When Ga5In3Te3Se5 [P3m1] ((0001) plane strained biaxially by -3%) is calculated with PET-OMat-S+D3(BJ) (machine-learned potential), the mean atomic volume is 27.1 Å^3/atom.
When Au2Cs2Br5Cl [Fmm2] ((001) plane strained biaxially by +1.5%) is calculated with GGA-PBE, the mean atomic volume is 37.4 Å^3/atom.